According to r²SCAN+rVV10 shifted to the HSE06 gap, Rb₃Ce₃PaTe₈ (R3̄m, #166) has a computed absorption onset relative to the band gap of 0.06 eV, a direct absorption edge (α = 10 μm⁻¹) of 3.71 eV, a direct optical absorption coefficient α at λ = 589 nm of 0.00 per μm and an ideal solar cell efficiency η (thickness L = 0.5 μm, direct absorption) of 11.7 %.
According to r²SCAN+rVV10 shifted to the HSE06 gap, Na3Sc3USe8 (R-3m) has a computed absorption onset relative to the band gap of 0.03 eV, a direct absorption edge (α = 10 μm⁻¹) of 3.72 eV, a direct optical absorption coefficient α at λ = 589 nm of 0.00 per μm and an ideal solar cell efficiency η (thickness L = 0.5 μm, direct absorption) of 17.8 %.
According to r²SCAN shifted to the HSE06 gap, ScAm₂TaO₇ (Imma, #74) has a computed absorption onset relative to the band gap of 0.26 eV, a direct absorption edge (α = 10 μm⁻¹) of 3.06 eV, a direct optical absorption coefficient α at λ = 589 nm of 0.00 per μm and an ideal solar cell efficiency η (thickness L = 0.5 μm, direct absorption) of 7.5 %.
At the r²SCAN+rVV10 shifted to the HSE06 gap level, ordered Rb₁.₅Na₀.₅CeTe₃ (C2/m, #12) shows a computed absorption onset relative to the band gap of 0.11 eV, a direct absorption edge (α = 10 μm⁻¹) of 1.68 eV, a direct optical absorption coefficient α at λ = 589 nm of 24 per μm and an ideal solar cell efficiency η (thickness L = 0.5 μm, direct absorption) of 28.9 %.